First-principles data

Formula & Case & Theory & Remark & Result \\
\hline
Si(OH)₃–OSi(OH)₃ + H₃O⁺(aq) (Si–O acid hydrolysis, SiO₂ cluster model) & 1 M etchant, 3 more waters treated explicitly, associative channel & DLPNO-CCSD(T)/CBS//B3LYP-D4 plus ωB97M-V/SMD solvation & this method missed its lab check; probably too high, as the hydronium must stay beside the bond & reactant-complex free energy at 25 °C, referenced to the free reactants 27.1 kJ/mol; ΔG at 25 °C from the separated reactants to the first transition state (Si–O bond formation with hydrogen transfer) 93.8 kJ/mol; Gibbs free energy of the intermediate (adduct) relative to the separated reactants at 25 °C 86.6 kJ/mol; Gibbs energy of the Si–O cleavage/H-transfer transition state TS2 at 25 °C relative to the reactants at infinite separation 94.7 kJ/mol; ΔG(separated reactants → product complex) at 25 °C 52.7 kJ/mol \\
the aqueous cleavage of the Ga-N bond of [Ga(OH)3-NH2]⁻ (a cluster model of GaN in an alkali) by water & 3 further explicit waters, in pure water, hydrolysis & PBE0-D3(BJ)/SMD//B3LYP-D4 & this method missed its lab check; includes the metal's uptake of water; the metal may hold too few waters & reactant-complex free energy at 25 °C, referenced to the free reactants -31.4 kJ/mol; G(TS) − ΣG(isolated reactants) for Ga–N bond cleavage at 25 °C -27.4 kJ/mol; ΔG(separated reactants → product complex) at 25 °C -44.9 kJ/mol \\
hydrolytic Si–O bond cleavage in the titanium silicate cluster Si(OH)₃-OTi(OH)₃ with aqueous H₃O⁺ as the acid & 1 M etchant, 3 more waters treated explicitly, associative channel & r2SCAN-D4/SMD//B3LYP-D4 & this method missed its lab check; includes the metal's uptake of water; the metal may hold too few waters; forms with a further bridge, which can be much lower, were left out & reactant-complex free energy at 25 °C, referenced to the free reactants 9.4 kJ/mol; ΔG of TS1 for Si-O bond formation at 25 °C with respect to the separate reactants 59.3 kJ/mol; Gibbs energy change from the separated reactants to the first intermediate (adduct) at 25 °C 44.6 kJ/mol; Gibbs free energy of the second intermediate (adduct) relative to the separated reactants at 25 °C 58.4 kJ/mol; ΔG‡ for Si-O bond cleavage via TS3 measured from the separated reactants at 25 °C 65.4 kJ/mol; ΔG(separated reactants → product complex) at 25 °C 28.2 kJ/mol \\
aqueous Si(CH₃)(OH)₂-NHSiH₃ + HF₂⁻ reaction (Si–N cleavage, SiCN cluster model) & 1 M etchant, 3 more waters treated explicitly, associative channel & r2SCAN-D4/SMD//B3LYP-D4 & this method missed its lab check & reactant-complex free energy at 25 °C, referenced to the free reactants 7.9 kJ/mol; ΔG of TS1 for Si-F bond formation at 25 °C with respect to the separate reactants 56.8 kJ/mol; Gibbs free energy of the intermediate (adduct) relative to the separated reactants at 25 °C 7.7 kJ/mol; ΔG(separated reactants → product complex) at 25 °C -33.4 kJ/mol \\
scission of the Si-N bond of Si(NH₂)₃-NHSiH₃ (a Si3N4 model cluster) by H₂PO₄⁻ in aqueous solution & 1 M etchant, 3 more waters treated explicitly, associative channel & LC-ωPBE-D3(BJ)/SMD//B3LYP-D4 & this method missed its lab check & reactant-complex free energy at 25 °C, referenced to the free reactants 5.3 kJ/mol; ΔG of TS1 for Si-O bond formation at 25 °C with respect to the separate reactants 24.2 kJ/mol; Gibbs energy change from the separated reactants to the first intermediate (adduct) at 25 °C -25.1 kJ/mol; ΔG of TS2 vs. separated reactants (H transfer, 25 °C) -18.4 kJ/mol; Gibbs free energy of the second intermediate (adduct) relative to the separated reactants at 25 °C -21.9 kJ/mol; ΔG‡ for Si-N bond cleavage via TS3 measured from the separated reactants at 25 °C 1.6 kJ/mol \\
scission of the Si-N bond of Si(NH₂)₂F-NHSiH₃ (a Si3N4 model cluster) by HF₂⁻ in aqueous solution & 1 M etchant, 3 more waters treated explicitly, associative channel & ωB97M-V/SMD//B3LYP-D4 & this method missed its lab check & reactant-complex free energy at 25 °C, referenced to the free reactants 21.2 kJ/mol; ΔG of TS1 for Si-F bond formation at 25 °C with respect to the separate reactants 38.4 kJ/mol; Gibbs energy change from the separated reactants to the first intermediate (adduct) at 25 °C -35.6 kJ/mol; Gibbs free energy change ΔG on going from the separated reactants to the second TS (Si–F bond formation) at 25 °C 10.7 kJ/mol; Gibbs free energy of the second intermediate (adduct) relative to the separated reactants at 25 °C -15.7 kJ/mol; ΔG(separated reactants → H-transfer TS3) at 25 °C 4.4 kJ/mol \\
NH₂O⁻-induced Si–Si cleavage of Si(OH)₃-SiH₃ in water (cluster model for Si) & 1 M etchant, 3 more waters treated explicitly, associative channel & PBE0-D3(BJ)/SMD//B3LYP-D4 & this method missed its lab check & reactant-complex free energy at 25 °C, referenced to the free reactants -34.3 kJ/mol; ΔG of TS1 for Si-O bond formation at 25 °C with respect to the separate reactants 10.8 kJ/mol; Gibbs energy change from the separated reactants to the first intermediate (adduct) at 25 °C 2.2 kJ/mol; G(TS2) − G(separated reactants) for the Si–Si bond-breaking step at 25 °C 19.9 kJ/mol; Gibbs free energy of the second intermediate (bond cleaved, new group on the central atom) relative to the separated reactants at 25 °C -12.6 kJ/mol; ΔG(separated reactants → H-transfer TS3) at 25 °C -15.7 kJ/mol \\
the aqueous oxidation of the Si-Si bond of Si(OSiH3)2(SiH3)-SiH3 (a cluster model of silicon under its native oxide) by H2O2 & 3 further explicit waters, etchant at 1 mol/L, multistep oxidation & LC-ωPBE-D3(BJ)/SMD//B3LYP-D4 & this method missed its lab check & reactant-complex free energy at 25 °C, referenced to the free reactants 33.7 kJ/mol; Gibbs free energy of the intermediate (adduct) relative to the separated reactants at 25 °C 72.6 kJ/mol; G(TS2) − G(separated reactants) for Si–O bond making, Si–Si and O–O bond breaking and H transfer at 25 °C 118.7 kJ/mol; ΔG(separated reactants → product complex) at 25 °C -509.0 kJ/mol \\
aqueous cleavage of the Si-O bond of Si(OH)3-OSO2OH (a cluster model of SiO2 in sulfuric acid) by H3PO4 & 1 M etchant, 3 more waters treated explicitly, associative channel & ωB97M-V/SMD//B3LYP-D4 & this method missed its lab check & reactant-complex free energy at 25 °C, referenced to the free reactants -23.5 kJ/mol; ΔG of TS1 for Si-O bond formation at 25 °C with respect to the separate reactants 13.1 kJ/mol; Gibbs free energy of the intermediate (adduct) relative to the separated reactants at 25 °C 12.4 kJ/mol; ΔG(separated reactants → product complex) at 25 °C -29.5 kJ/mol \\
acid-hydrolytic rupture of the Si–N linkage of Si(NHSiH₃)₂(NH₂)-NHSiH₃ (a molecular model of silicon nitride) by H₃O⁺ in aqueous media & 1 M etchant, 3 more waters treated explicitly, associative channel & r2SCAN-D4/SMD//B3LYP-D4 & this method missed its lab check & reactant-complex free energy at 25 °C, referenced to the free reactants -16.6 kJ/mol; Gibbs energy change from the separated reactants to the first intermediate (adduct) at 25 °C -1.5 kJ/mol; Gibbs free energy of the second intermediate (adduct) relative to the separated reactants at 25 °C 6.8 kJ/mol; ΔG(separated reactants → H-transfer TS3) at 25 °C 3.2 kJ/mol; Gibbs free energy of the third intermediate (adduct) relative to the separated reactants at 25 °C -25.8 kJ/mol; ΔG‡ of TS4 (Si–N bond scission) measured from the separated reactants at 25 °C -18.4 kJ/mol \\
rupture of the silicon–oxygen bond of the low-k organosilicate model compound Si(CH₃)₃-OSiH₃ by HCl in an aqueous medium & microsolvated by 3 additional H2O, c(preassociated etchant) = 1 mol/L, direct path without an adduct & ωB97M-V/SMD//B3LYP-D4 & this method missed its lab check & reactant-complex free energy at 25 °C, referenced to the free reactants 26.1 kJ/mol; ΔG(25 °C) for separated reactants → TS (Si–O cleavage with Si–Cl formation and 2 H transfers) 87.2 kJ/mol; ΔG(separated reactants → product complex) at 25 °C 45.6 kJ/mol \\
the aqueous oxidation of the Si-As bond of SiH2(OH)-AsH2 (a cluster model of arsenic-doped silicon) by H2O2 & 3 further explicit waters, etchant at 1 mol/L, multistep oxidation & ωB97M-V/C-PCM//B3LYP-D4 & this method missed its lab check & reactant-complex free energy at 25 °C, referenced to the free reactants 28.1 kJ/mol; Gibbs free energy of the intermediate (adduct) relative to the separated reactants at 25 °C 69.7 kJ/mol; Gibbs energy of the second transition state relative to the separated reactants (As-O forms, Si-As breaks, O-O breaks and 2 H transfers, 25 °C) 102.6 kJ/mol; ΔG(separated reactants → product complex) at 25 °C -362.8 kJ/mol \\